Simulation summary

V_O + 2 F near the a-HfO₂/a-InGaZnO₄ interface, depth in a-InGaZnO₄ = 0.8 Å, relative to interface 1 by HISS (remark: one site in one model; a nearby site is lower; a lower state of another sort isn't counted; includes a wider rearrangement of the stack; a lower structure may be missing; not checked against measurements) => passivation reaction energy (negative if exothermic) exchanging atoms with F2 molecules (Fermi level at mid-gap of amorphous InGaZnO4) -4.56 eV, passivation reaction energy (negative if exothermic) from 2 HF, releasing H2 (Fermi level at mid-gap of amorphous InGaZnO4) 1.52 eV
a Si dangling bond (backed by three Si) with added F near the interface of SiO2 on Si(001), 0.8 Å into the Si from interface 2 by r²SCAN (remark: one site in one model; the site was built around H, so may be tight; a lower structure may be missing; not checked against measurements) => passivation reaction energy (negative if exothermic) exchanging atoms with F2 molecules (Fermi level at mid-gap of Si) -4.82 eV, passivation reaction energy (negative if exothermic) from HF, releasing 1/2 H2 (Fermi level at mid-gap of Si) -2.00 eV
missing O atom with F added, near the boundary of amorphous Al₂O₃ on amorphous InGaZn₄O₇, depth in a-Al₂O₃ = 5.2 Å, relative to interface 1 by r²SCAN (remark: one site in one model; a nearby site is lower; a lower state of another sort isn't counted; includes a wider rearrangement of the stack; a lower structure may be missing; not checked against measurements) => passivation reaction energy (negative if exothermic) exchanging atoms with F2 molecules (Fermi level at mid-gap of amorphous InGaZn4O7) -3.52 eV, passivation reaction energy (negative if exothermic) from HF, releasing 1/2 H2 (Fermi level at mid-gap of amorphous InGaZn4O7) -0.71 eV
V_O + 2 F near the amorphous SiO₂/amorphous InGaZnO₄ interface, model 2, depth in a-InGaZnO₄ = 2.3 Å, relative to interface 1 by HSE06 (remark: one site in one model; the defect moves or rebonds away from this site; an unsure charge correction; a lower structure may be missing; not checked against measurements) => passivation reaction energy (negative if exothermic) exchanging atoms with F2 molecules (Fermi level at mid-gap of amorphous InGaZnO4) -4.10 eV, passivation reaction energy (negative if exothermic) from 2 HF, releasing H2 (Fermi level at mid-gap of amorphous InGaZnO4) 1.71 eV
missing O atom with F added, near the boundary of amorphous HfO₂ on amorphous InGaZn₄O₇, depth in a-InGaZn₄O₇ = 2.7 Å, relative to interface 1 by HISS (remark: one site in one model; includes a wider rearrangement of the stack; a lower structure may be missing; not checked against measurements) => passivation reaction energy (negative if exothermic) exchanging atoms with F2 molecules (Fermi level at mid-gap of amorphous InGaZn4O7) -2.79 eV, passivation reaction energy (negative if exothermic) from HF, releasing 1/2 H2 (Fermi level at mid-gap of amorphous InGaZn4O7) 0.25 eV
an O vacancy with added 2 F near the interface of amorphous Al2O3 on bixbyite In2O3(001), 1.9 Å into the amorphous Al2O3 from interface 1 by r²SCAN (remark: one site in one model; includes a wider rearrangement of the stack; a lower structure may be missing; not checked against measurements) => passivation reaction energy (negative if exothermic) exchanging atoms with F2 molecules (Fermi level at mid-gap of bixbyite In2O3) -5.14 eV, passivation reaction energy (negative if exothermic) from 2 HF, releasing H2 (Fermi level at mid-gap of bixbyite In2O3) 0.49 eV
N vacancy with added F near the interface of SiO2 on the polar faces of GaN, 1.3 Å from the SiO₂/Ga-face GaN(0001) interface (interface 1), on the GaN side by r²SCAN (remark: one site in one model; the defect moves or rebonds away from this site; includes a wider rearrangement of the stack; its rebonding leaves an atom further out short of a bond; its depth differs with its charge; not checked against measurements) => passivation reaction energy (negative if exothermic) exchanging atoms with F2 molecules (Fermi level at mid-gap of GaN) -3.53 eV, passivation reaction energy (negative if exothermic) from HF, releasing 1/2 H2 (Fermi level at mid-gap of GaN) -0.71 eV
missing O atom with F added, near the boundary of amorphous HfO₂ on amorphous In₂O₃, depth in a-HfO₂ = 2.0 Å, relative to interface 1 by HSE06 (remark: one site in one model; a lower structure may be missing; not checked against measurements) => passivation reaction energy (negative if exothermic) exchanging atoms with F2 molecules (Fermi level at mid-gap of amorphous In2O3) -2.94 eV, passivation reaction energy (negative if exothermic) from HF, releasing 1/2 H2 (Fermi level at mid-gap of amorphous In2O3) -0.03 eV
an O vacancy with added 2 F near the interface of amorphous Al2O3 on amorphous InGaZnO4, 6.6 Å into the amorphous InGaZnO4 from interface 2 by HSE06 (remark: one site in one model; a lower structure may be missing; not checked against measurements) => passivation reaction energy (negative if exothermic) exchanging atoms with F2 molecules (Fermi level at mid-gap of amorphous InGaZnO4) -4.91 eV, passivation reaction energy (negative if exothermic) from 2 HF, releasing H2 (Fermi level at mid-gap of amorphous InGaZnO4) 0.90 eV
O vacancy near the Al₂O₃-on-Si(001) interface after F addition to the defect, 0.2 Å into the amorphous Al2O3 from interface 1, the upper (001) face of Si against Al2O3 by HSE06 (remark: one site in one model; not checked against measurements) => passivation reaction energy (negative if exothermic) exchanging atoms with F2 molecules (Fermi level at mid-gap of Si) -3.33 eV, passivation reaction energy (negative if exothermic) from HF, releasing 1/2 H2 (Fermi level at mid-gap of Si) -0.42 eV
O vacancy with added F near the interface of HfO2/SiO2 on Si0.75Ge0.25(001) strained to Si, within the amorphous SiO₂ network, 0.1 Å beyond interface 1, where the upper (001) surface of Si₀.₇₅Ge₀.₂₅ joins it by HSE06 (remark: one site in one model; not checked against measurements) => passivation reaction energy (negative if exothermic) exchanging atoms with F2 molecules (Fermi level at mid-gap of Si0.75Ge0.25) -3.22 eV, passivation reaction energy (negative if exothermic) from HF, releasing 1/2 H2 (Fermi level at mid-gap of Si0.75Ge0.25) -0.32 eV
missing O atom with F added, near the boundary of amorphous Al₂O₃ on amorphous In₃GaZn₂O₈, depth in a-In₃GaZn₂O₈ = 0.4 Å, relative to interface 1 by r²SCAN (remark: one site in one model; a lower structure may be missing; not checked against measurements) => passivation reaction energy (negative if exothermic) exchanging atoms with F2 molecules (Fermi level at mid-gap of amorphous In3GaZn2O8) -3.19 eV, passivation reaction energy (negative if exothermic) from HF, releasing 1/2 H2 (Fermi level at mid-gap of amorphous In3GaZn2O8) -0.37 eV
silicon dangling bond (three carbon neighbors) with added fluorine near the interface between SiO₂ and the polar faces of 4H-SiC, distance from interface 1 0.8 Å, within 4H-SiC, (0001) Si-face in contact with SiO₂ by HISS (remark: one site in one model; the site was built around H, so may be tight; a lower structure may be missing; not checked against measurements) => passivation reaction energy (negative if exothermic) exchanging atoms with F2 molecules (Fermi level at mid-gap of 4H-SiC) -5.22 eV, passivation reaction energy (negative if exothermic) from HF, releasing 1/2 H2 (Fermi level at mid-gap of 4H-SiC) -2.18 eV
a Si dangling bond (backed by two N and one O) with added F near the interface of Si4O5N2 on Si(001), 4.1 Å into the amorphous Si4O5N2 from interface 1 by r²SCAN (remark: one site in one model; the site was built around H, so may be tight; a lower structure may be missing; not checked against measurements) => passivation reaction energy (negative if exothermic) exchanging atoms with F2 molecules (Fermi level at mid-gap of Si) -4.75 eV, passivation reaction energy (negative if exothermic) from HF, releasing 1/2 H2 (Fermi level at mid-gap of Si) -1.93 eV
missing O atom with F added, near the boundary of amorphous HfO₂ on amorphous In₃GaZn₂O₈, depth in a-In₃GaZn₂O₈ = 0.5 Å, relative to interface 1 by HISS (remark: one site in one model; a lower structure may be missing; not checked against measurements) => passivation reaction energy (negative if exothermic) exchanging atoms with F2 molecules (Fermi level at mid-gap of amorphous In3GaZn2O8) -4.42 eV, passivation reaction energy (negative if exothermic) from HF, releasing 1/2 H2 (Fermi level at mid-gap of amorphous In3GaZn2O8) -1.38 eV
missing O atom with 2 F atoms added, near the boundary of monoclinic HfO₂(001) on amorphous SiO₂, defect depth 0.2 Å from interface 1, host m-HfO₂ by r²SCAN (remark: one site in one model; the defect moves or rebonds away from this site; includes a wider rearrangement of the stack; not checked against measurements) => passivation reaction energy (negative if exothermic) exchanging atoms with F2 molecules (Fermi level at mid-gap of monoclinic HfO2) -7.64 eV, passivation reaction energy (negative if exothermic) from 2 HF, releasing H2 (Fermi level at mid-gap of monoclinic HfO2) -2.00 eV
a Ge dangling bond (backed by two Ge and one O) with added F near the interface of GeO2 on Ge(001), 0.8 Å into the Ge from interface 1 by HISS (remark: one site in one model; the site was built around H, so may be tight; a lower structure may be missing; not checked against measurements) => passivation reaction energy (negative if exothermic) exchanging atoms with F2 molecules (Fermi level at mid-gap of Ge) -4.00 eV, passivation reaction energy (negative if exothermic) from HF, releasing 1/2 H2 (Fermi level at mid-gap of Ge) -0.96 eV
a Ge dangling bond (backed by two Ge and one O) with added F near the interface of Al2O3 on Ge(001), 0.2 Å into the Ge from interface 2, the lower (001) face of Ge against Al2O3 by r²SCAN (remark: one site in one model; the site was built around H, so may be tight; a lower structure may be missing; not checked against measurements) => passivation reaction energy (negative if exothermic) exchanging atoms with F2 molecules (Fermi level at mid-gap of Ge) -3.27 eV, passivation reaction energy (negative if exothermic) from HF, releasing 1/2 H2 (Fermi level at mid-gap of Ge) -0.46 eV
O vacancy with added F near the interface of Al2O3 on Al0.25Ga0.75N(0001), 0.8 Å into amorphous Al₂O₃ from interface 1 (Ga face, (0001), of Al₀.₂₅Ga₀.₇₅N) by HSE06 (remark: one site in one model; a nearby site is lower; a lower state of another sort isn't counted; a lower structure may be missing; not checked against measurements) => passivation reaction energy (negative if exothermic) exchanging atoms with F2 molecules (Fermi level at mid-gap of Al0.25Ga0.75N) -5.07 eV, passivation reaction energy (negative if exothermic) from HF, releasing 1/2 H2 (Fermi level at mid-gap of Al0.25Ga0.75N) -2.17 eV
missing O atom with F added, near the boundary of amorphous HfO₂ on amorphous InGa₃Zn₂O₈, depth in a-HfO₂ = 0.1 Å, relative to interface 2 by r²SCAN (remark: one site in one model; the defect moves or rebonds away from this site; a lower structure may be missing; not checked against measurements) => passivation reaction energy (negative if exothermic) exchanging atoms with F2 molecules (Fermi level at mid-gap of amorphous InGa3Zn2O8) -2.59 eV, passivation reaction energy (negative if exothermic) from HF, releasing 1/2 H2 (Fermi level at mid-gap of amorphous InGa3Zn2O8) 0.23 eV
O vacancy with added 2 F near the interface of Al2O3 on GaN(0001), 0.8 Å into amorphous Al₂O₃ from interface 1 (Ga face, (0001), of GaN) by HISS (remark: one site in one model; a lower structure may be missing; not checked against measurements) => passivation reaction energy (negative if exothermic) exchanging atoms with F2 molecules (Fermi level at mid-gap of GaN) -8.60 eV, passivation reaction energy (negative if exothermic) from 2 HF, releasing H2 (Fermi level at mid-gap of GaN) -2.52 eV
V_O + 2 F near the a-Al₂O₃/a-SiO₂ interface, depth in a-Al₂O₃ = 1.2 Å, relative to interface 1 by r²SCAN (remark: one site in one model; a nearby site is lower; a lower state of another sort isn't counted; includes a wider rearrangement of the stack; a lower structure may be missing; not checked against measurements) => passivation reaction energy (negative if exothermic) exchanging atoms with F2 molecules (Fermi level at mid-gap of amorphous Al2O3) -10.74 eV, passivation reaction energy (negative if exothermic) from 2 HF, releasing H2 (Fermi level at mid-gap of amorphous Al2O3) -5.10 eV
a Si dangling bond (backed by two Si and one O) with added F near the interface of HfO2/nitrided SiO2 on Si(001), 0.4 Å into the Si from interface 1, the upper (001) face of Si against SiO2 by HSE06 (remark: one site in one model; the site was built around H, so may be tight; a lower structure may be missing; not checked against measurements) => passivation reaction energy (negative if exothermic) exchanging atoms with F2 molecules (Fermi level at mid-gap of Si) -5.33 eV, passivation reaction energy (negative if exothermic) from HF, releasing 1/2 H2 (Fermi level at mid-gap of Si) -2.43 eV